DFT results

O2 adsorbed on the Si/Ti termination of Ti5Si3(0001) by detailed balance with unit sticking on optB88-vdW//rev-vdW-DF2 (remark: the same calculation in rev-vdW-DF2 missed its lab check on binding energies; the program warned about an electronic state; some starts fell apart, so it may be short-lived) -> log10 of the desorption rate constant in s⁻¹ (200 °C) -9.6, log10 of the desorption rate constant in s⁻¹ (300 °C) -5.1, log10 of the desorption rate constant in s⁻¹ (400 °C) -2.0
CH2CHCHO adsorbate on Ni(111) by detailed balance with unit sticking on optB88-vdW//rev-vdW-DF2 (remark: the same calculation in rev-vdW-DF2 missed its lab check on binding energies) -> log10 of the desorption rate constant in s⁻¹ (200 °C) -0.1, log10 of the desorption rate constant in s⁻¹ (300 °C) 3.0, log10 of the desorption rate constant in s⁻¹ (400 °C) 5.3
AlHBr2 adsorbed on Mo(110) by detailed balance with unit sticking on RPBE//rev-vdW-DF2 (remark: the same calculation in rev-vdW-DF2 missed its lab check on binding energies; some starts fell apart, so it may be short-lived) -> log10 of the desorption rate constant in s⁻¹ (200 °C) -3.2, log10 of the desorption rate constant in s⁻¹ (300 °C) 0.3, log10 of the desorption rate constant in s⁻¹ (400 °C) 2.7
ZrCl3 adsorbed on Si-terminated ZrSi2(021) (axes c < a < b) by detailed balance with unit sticking on optB88-vdW//rev-vdW-DF2 (remark: the same calculation in rev-vdW-DF2 missed its lab check on binding energies) -> log10 of the desorption rate constant in s⁻¹ (200 °C) -17.4, log10 of the desorption rate constant in s⁻¹ (300 °C) -11.3, log10 of the desorption rate constant in s⁻¹ (400 °C) -7.0
Al(CH2CHCH2)(N(CH3)2)2 adsorbed on Al/Co-terminated CoAl(110) by detailed balance with unit sticking on optB88-vdW//rev-vdW-DF2 (remark: the same calculation in rev-vdW-DF2 missed its lab check on binding energies; the program warned about an electronic state) -> log10 of the desorption rate constant in s⁻¹ (200 °C) -13.0, log10 of the desorption rate constant in s⁻¹ (300 °C) -6.8, log10 of the desorption rate constant in s⁻¹ (400 °C) -2.5
CH3NCH2 adsorbed on the Si-terminated CoSi2(111) surface by detailed balance with unit sticking on optB88-vdW//rev-vdW-DF2 (remark: the same calculation in rev-vdW-DF2 missed its lab check on binding energies) -> log10 of the desorption rate constant in s⁻¹ (200 °C) 3.4, log10 of the desorption rate constant in s⁻¹ (300 °C) 6.0, log10 of the desorption rate constant in s⁻¹ (400 °C) 7.8
SiBr3CH3 adsorbed on Si-terminated t-WSi2(112) by detailed balance with unit sticking on rev-vdW-DF2 (remark: this method missed its lab check on binding energies) -> log10 of the desorption rate constant in s⁻¹ (200 °C) 12.0, log10 of the desorption rate constant in s⁻¹ (300 °C) 12.7, log10 of the desorption rate constant in s⁻¹ (400 °C) 13.2
cyclic fragment cyclo[CH2CH2CH2CH2CH2] on the Si-terminated PtSi(011) slab (cell axes b < a < c) by detailed balance with unit sticking on optB88-vdW//rev-vdW-DF2 (remark: the same calculation in rev-vdW-DF2 missed its lab check on binding energies) -> log10 of the desorption rate constant in s⁻¹ (200 °C) 10.5, log10 of the desorption rate constant in s⁻¹ (300 °C) 11.4, log10 of the desorption rate constant in s⁻¹ (400 °C) 11.9